Simulation summary

| crystal | symmetry | case | method | remark | result |
|---|---|---|---|---|---|
| RuTiBa₂O₆ | I4/mmm, tetragonal | neutral Ti-on-Ba antisite defect, supercell of 30 atoms | HSE06 hybrid DFT | - | net spin magnetisation per cell 4 μ_B; highest spin moment of any atom 1.189 μ_B |
| Hf₃Lu₄O₁₂ | P-1, triclinic | P-on-O substitution (site 6 of 6), substitution level 1/24 | EV93 | - | net spin magnetisation per cell 0.996 μ_B; highest spin moment of any atom 0.319 μ_B |
| Zn₂ScSbO₆ | R3, rhombohedral | neutral Sb monovacancy, supercell of 40 atoms | SOGGA | - | net spin magnetisation per cell 4.999 μ_B; highest spin moment of any atom 0.413 μ_B |
| CdSnSiO5 | C2/c | neutral Si vacancy, 48-atom cell | TASK | - | net spin magnetisation per cell 2 μ_B; highest spin moment of any atom 0.425 μ_B |
| ordered HfSnS₃.₅Se₀.₅ | Pm, monoclinic | neutral S monovacancy (site 7 of 7), supercell of 24 atoms | r2SCANh | doubtful | net spin magnetisation per cell 0.250 μ_B; highest spin moment of any atom 0.037 μ_B |
| CoCl₃ | - | neutral Cl monovacancy in a sheet, supercell of 32 atoms | mBEEF | - | net spin magnetisation per cell 17 μ_B; highest spin moment of any atom 2.258 μ_B |
| CoI₃ | C2/m, monoclinic | neutral Co monovacancy, supercell of 32 atoms | DD-r2SCANH | doubtful | net spin magnetisation per cell 1 μ_B |
| Ba3CaF8 | I4/mmm | neutral F vacancy, 24-atom cell | mTASK | - | net spin magnetisation per cell 1 μ_B; highest spin moment of any atom 0.036 μ_B |
| SrPSe₃ | P2₁/c, monoclinic | Bi-on-Se substitution (site 2 of 3), substitution level 1/24 | r2SCAN meta-GGA | - | net spin magnetisation per cell 1 μ_B; highest spin moment of any atom 0.267 μ_B |
| CdLi₄P₂ | R-3m, rhombohedral | neutral Li monovacancy (6-fold site), supercell of 28 atoms | PBEsol+D3 | doubtful | net spin magnetisation per cell 0.235 μ_B; highest spin moment of any atom 0.050 μ_B |
| ordered MgSe₀.₅Te₀.₅ | R-3m, rhombohedral | neutral Mg self-interstitial, supercell of 52 atoms | B1WC | doubtful: a hybrid seldom loses a moment, so this one has probably kept a false state from its start | net spin magnetisation per cell 0.000 μ_B; highest spin moment of any atom 0.000 μ_B |
| CdLi₂SiO₄ | Pmn2₁, orthorhombic | Bi-on-Si substitution, substitution level 1/4 | r2SCAN meta-GGA | - | net spin magnetisation per cell 0.999 μ_B; highest spin moment of any atom 0.227 μ_B |
| ordered FeTe₁.₅Se₀.₅ | Pm, monoclinic | Mn-on-Fe substitution (next to 2 Se and 4 Te), substitution level 1/8 | r2SCAN meta-GGA | doubtful: the moment doesn't fit the electron count, so bands are partly filled on this k-mesh | net spin magnetisation per cell 1.14 μ_B; highest spin moment of any atom 2.429 μ_B |
| NaH4O2I | P-1 | Te substituting for I, 1 in 6 | DFT (PBEsol) | - | net spin magnetisation per cell 1 μ_B; highest spin moment of any atom 0.351 μ_B |
| wurtzite-derived MoZn₃N₄ | - | Ga-on-Zn substitution (site 2 of 2), substitution level 1/12 | r2SCAN meta-GGA | - | net spin magnetisation per cell 1 μ_B; highest spin moment of any atom 0.163 μ_B |
| Ru₂SrO₆ | P-31m, trigonal | Re-on-Ru substitution, substitution level 1/6 | DFT (PBEsol) | - | net spin magnetisation per cell 0.996 μ_B; highest spin moment of any atom 0.868 μ_B |